DFT results

pair of neutral Cu and Xe atoms in vacuum, lowest electronic state found, relative to the separate atoms / scalar-relativistic ωB97M-V (remark: not checked against measurements) / interaction energy at a separation of 2.2 Å 0.803 eV / interaction energy at a separation of 2.4 Å 0.301 eV / interaction energy at a separation of 2.6 Å 0.103 eV
amorphous InGaZnO4 quenched at 3 K/ps, O atom (bonded to 1 Ga and 3 Zn; 2.68 Å from the defect) at interstitial H (charge +1; as a hydroxyl; nearest metals Zn at 2.4 Å, Zn at 2.5 Å, In at 2.7 Å, Ga at 2.7 Å and Zn at 2.8 Å) / HSE06 on r2SCAN geometries (remark: such values missed their lab check; a learned potential made the glass; includes a lasting rearrangement of the glass) / ¹⁷O quadrupolar coupling constant C_Q -3.24 MHz
bare Ru(0001), reaction Ru(EtCp)2 → C14H17Ru* + H* (by C-H scission; Ru(EtCp)2 = bis(ethylcyclopentadienyl)ruthenium) at a full inhibitor layer of 1,2-ethanedithiol (bound by ethanedithiol → C2H5S2* + ½ H2; 3.2 per nm²), less one molecule per cell,, 1.57 nm² cell / rev-vdW-DF2//r2SCAN+rVV10 (remark: not checked against measurements) / ΔETS (vs. separated reactants) -0.37 eV / surface reaction barrier starting from the adsorbed state 0.70 eV / change in transition-state energy on inhibition, inhibited minus uninhibited, most favourable site on each surface 1.47 eV / reaction energy from the separated reactants to the adsorbed products -1.11 eV
HfO2 in Pca21, C on O's site, in its lowest form at each charge / r2SCAN (remark: not checked against measurements) / min eig(Pij), elastic dipole tensor, q = -2, EF − E_VBM = 0 (positive for expansion) 5.7 eV / intermediate principal value of the elastic dipole tensor (positive = expansive) for charge state -2, Fermi level at the VBM 14.6 eV / maximum eigenvalue of the elastic dipole tensor Pij for q = -2 and EF = E_VBM (positive = expansive) 15.3 eV
GaEt3 adsorbed on bare W(110), coverage 0.88 per nm², intact / vdW-DF2 (remark: at best metastable, as a reacted form is lower in r2SCAN+rVV10) / shortest interfacial Ga-W bond, adsorbate Ga to substrate W 2.89 Å
gaseous CoH(CO)4, name: tetracarbonylhydridocobalt / B2GP-PLYP-D3(BJ)//ωB97X-D3(BJ) (remark: not checked against measurements; the double hybrid and the other functionals disagree) / vertical IE 10.10 eV / adiabatic ionization energy (AIE) 9.70 eV
(001)-oriented polar orthorhombic Hf0.5Zr0.5O2 (space group Pca2_1) between short-circuited (110)-oriented molybdenum electrodes, 8 cation planes thick, ordered alloy, bcc Mo strained to fit the film, abrupt single-domain model, polarization counted from cubic fluorite, with Al in place of all the outermost cations and 1/2 O removed for each outermost cation at its top interface, polarized away from the top interface / r2SCAN+rVV10 (remark: not checked against measurements) / electron barrier shift ΔΦe at the upper interface (nonstoichiometric minus stoichiometric) 1.07 eV
gas-phase ion-pair formation e⁻ + TiCp(OH)3 → Ti(OH)3⁺ + Cp⁻ + e⁻ / r2SCAN-D4//ωB97X-D3(BJ) (remark: not checked against measurements) / thermochemical threshold Eth(0 K) 8.50 eV
interstitial O in a stack of amorphous SiO2 between Mo(110) electrodes with 1.8 more O per nm², 7.6 Å from the electrode's outer plane at interface 1, in the amorphous SiO2, 8.9×10¹³ per cm² / LAK (remark: one site in one model; the defect moves or rebonds away from this site; includes another atom's leaving its site) / defect charge state q at the Fermi level of the electrode -2 e / number of electrons transferred from the defect to the electrode (Bader) -0.97 / net Bader charge of the O atom -1.70 e
amorphous In-Zn oxide (In:Zn = 1:3), O atom (bonded to 2 In and 2 Zn; 3.24 Å from the defect) at an O vacancy (charge 0; the missing O was bonded to 2 In and 2 Zn; nearest metals Zn at 1.5 Å, In at 1.9 Å, In at 2.4 Å, Zn at 2.6 Å and Zn at 3.0 Å) / r2SCAN (remark: not checked against measurements; a learned potential made the glass; it may ionize in a larger cell; includes a lasting rearrangement of the glass; with the core hole its sign may differ) / ΔEB(O 1s, initial state) with respect to the pristine-film O average -0.06 eV / initial-state contribution to the O 1s binding energy shift, referenced to the same atom with no defect present -0.20 eV
gaseous MoBr2(CO)4, name: dibromotetracarbonylmolybdenum / ωB97M-V without VV10//ωB97X-D3(BJ) (remark: not checked against measurements) / mean static electronic polarizability ⟨α⟩ 22.5 Å^3
a free-standing (101) film of 5 cation layers cut from tetragonal (P42/nmc) Hf0.5Zr0.5O2, indexed on a 3.6 × 3.6 × 5.2 Å cell, Hf and Zr in alternate planes, with 3 HCl taken up on each face per 45 Å² cell / r2SCAN+rVV10 (remark: not checked against measurements; it may have no barrier to the lower form; only metastable) / surface stress σs parallel to the 7.16 Å side of the cell (+ tensile, − compressive) -2.47 N/m / surface stress ⊥ 7.16 Å cell edge (+ tensile, − compressive) 0.01 N/m / shear surface stress abs(f12) (axis 1 along the 7.16 Å lattice vector) 0.63 N/m